First-principles data

Calculations on VTiGe2Si2 in C2, monoclinic with LDA yield a density of states within about 0.2 eV of the Fermi level of 0.378 states/eV per atom.
With GFN1-xTB (tight binding), we obtain for PbGe7 in R3, rhombohedral (remark: without LO-TO splitting) a top optical phonon of 220 cm-1.
Calculations on ordered In0.2Al0.8P in I-4, tetragonal with SCAN+rVV10 (remark: doubtful: it includes the strain energy of another functional's geometry) yield an energy of formation of -0.65 eV/atom.
Calculations on CaBaPBr in R3m, rhombohedral with r2SCAN yield an energy of formation of -1.84 eV/atom.
With Stillinger-Weber (force field), we obtain for ordered Cd0.5Hg0.25Zn0.25Se in Cm, monoclinic (ε_biax = -0.8% in the (001) plane) a lowest optical phonon at the zone centre (negative if imaginary) of 59.37 cm⁻¹.
Calculations on NiPtMn4 in Cmmm, orthorhombic with PBEsol (remark: doubtful; without LO-TO splitting) yield a top optical phonon of 302 cm-1.
With OFR2, we obtain for Y4PNS2 in P2/m, monoclinic an energy of formation of -2.01 eV/atom.
Calculations on Zn2Cd4Se2Te3S in P1, triclinic with LDA (remark: doubtful: it includes the strain energy of another functional's geometry) yield an energy of formation of -0.46 eV/atom.
With r²SCAN+rVV10, we obtain for ordered GaGeTe0.5S0.5 in P2/m, monoclinic a volume of 25.1 Å³/atom.
With HSE06, we obtain for Co2NbSi2 in I4/mmm (+0.8% biaxial strain in the (100) plane) a lowest optical phonon at the zone centre (negative if imaginary) of 146.4 cm⁻¹.
Calculations on Al2CuSe4 in I-42m, tetragonal with r2SCAN yield a density of states within about 0.2 eV of the Fermi level of 0.579 states/eV per atom.
With PBEsol+SOC, we obtain for Sn2Ir2Cd in P-3m1, trigonal (ε_biax = +2% in the (0001) plane) a calculated band gap of 0.00 eV.
Calculations on Cd2Mg2S3Se in Pmm2 with LDA yield a volume of 24.2 Å³/atom.
With SCAN+rVV10, we obtain for Hg5ZnSe2Te4 in P3m1 a volume of 31.1 Å³/atom.
With HSE06, we obtain for Ga2ZnMgBa in I-4m2, tetragonal (uniaxially strained by +2% along [110], zero transverse strain) (remark: without LO-TO splitting) a top optical phonon of 221 cm-1.
With rVV10, we obtain for HfSnPtSe6 in R3 a calculated band gap of 0.27 eV.